Compound; Case; Theory; Remark; log10 of the probability of reaction per impinging gas molecule at 300 °C, provided the layer does not block it
the reaction N2H4* → 2 NH2* on Ru(0001) precovered with 2.9 CH2CHCH2 per nm²; 1.02 nm² cell; harmonic transition-state theory on RPBE//rev-vdW-DF2; any barrier to entering the layer is left out; -8.5